| formula | symmetry | system | functional | onset of strong absorption (10 per μm) [eV] | reflectance at 589 nm [%] | refractive index at 589 nm | extinction coefficient at 589 nm | refractive index at 193 nm | extinction coefficient at 193 nm | measured |
|---|---|---|---|---|---|---|---|---|---|---|
| delafossite AgAlO$_{2}$ | R$\bar{3}$m, no. 166 | - | MS2 | 2.875 | 20.91 | 2.686 | 0.000 | 0.864 | 0.958 | - |
| BaO$_{2}$ | Pnma, no. 62 | - | DD-RSH-CAM | 7.105 | 6.429 | 1.679 | 0.000 | 1.913 | 0.003 | BaO2 (I4/mmm): refractive index 1.775 (at 589 nm, middle principal value) |
| Mg4S3Te | P-4m2 | - | HLE16 | 5.105 | 11.04 | 1.995 | 0.000 | 2.712 | 1.471 | - |
| LaO$_{4}$Sc | Cm, no. 8 | - | r2SCAN meta-GGA | 4.282 | 13.94 | 2.192 | 0.000 | 2.469 | 1.024 | - |
| Sb$_{4}$Se$_{8}$Si | F$\bar{4}$3m, no. 216 | - | MS2 | 1.610 | 41.67 | 4.454 | 0.891 | 1.179 | 1.820 | - |
| Ag$_{2}$GeS$_{4}$Sr | I222, no. 23 | - | HSEsol | 3.275 | 20.05 | 2.622 | 0.010 | 2.511 | 1.536 | - |
| AgGaMg$_{2}$S$_{4}$ | I$\bar{4}$2m, no. 121 | - | r2SCAN meta-GGA | 3.647 | 16.54 | 2.371 | 0.000 | 2.778 | 1.260 | - |
| GeLi$_{2}$S$_{3}$ | Imm2, no. 44 | - | r2SCAN meta-GGA | 3.863 | 16.85 | 2.390 | 0.067 | 2.373 | 1.557 | - |
| montroydite (HgO) | Pnma, no. 62 | - | r2SCAN+rVV10 | 2.806 | 21.77 | 2.725 | 0.240 | 1.835 | 1.052 | refractive index 2.37 (yellow) |
| Li2AgPSe4 | I-42m | - | HSE06 hybrid DFT | 3.027 | 18.23 | 2.490 | 0.000 | 2.131 | 0.902 | - |
| Ga5AlN5As | P3 | In substituting for Ga (site 3 of 3), 20% In | DFT (PBEsol) | 3.033 | 24.78 | 2.970 | 0.184 | 2.351 | 1.886 | - |
| Mg2Cd3SSe4 | Cm | - | M06-SX | 3.535 | 17.33 | 2.426 | 0.006 | 2.427 | 1.657 | - |
| C$_{3}$Ca$_{3}$Te | P$\bar{6}$m2, no. 187 | - | DFT (PBEsol) | 1.891 | 33.62 | 3.276 | 1.207 | 1.915 | 1.640 | - |
| Ca$_{2}$PbS$_{6}$SrZn$_{2}$ | Amm2, no. 38 | - | r2SCAN meta-GGA | 3.568 | 20.02 | 2.619 | 0.000 | 1.780 | 1.769 | - |
| Cu$_{2}$Ga$_{2}$S$_{3}$Te | C2, no. 5 | - | DFT (PBEsol) | 1.768 | 35.11 | 3.573 | 1.054 | 2.011 | 2.254 | - |
| AlAs$_{3}$Ga$_{3}$Sb | Cm, no. 8 | - | HSE06 hybrid DFT | 2.442 | 33.94 | 3.780 | 0.205 | 1.512 | 2.856 | - |